First-principles data

At the MACE-MPA-0 (machine-learned potential) level, SnIrO4 (I4_1md, no. 109) shows a Hill shear modulus of 73.94 GPa, a polycrystalline Young's modulus (Hill) of 196.5 GPa, an elastic stiffness constant C11 of 339.8 GPa, an elastic stiffness constant C12 of 54.18 GPa, an elastic stiffness constant C13 of 151.9 GPa and an elastic stiffness constant C33 of 351.8 GPa.